Task: estimate the B3LYP-D4/C-PCM with no outer waters result for [Pd(OH)₄(H₂O)₂]⁰(aq) (six-coordinate octahedral, total spin 0).
Answer: shortest Pd–O(hydroxide) distance 1.934 angstrom, longest Pd–OH bond 1.994 angstrom and Pd–O(water) bond distance 2.121 angstrom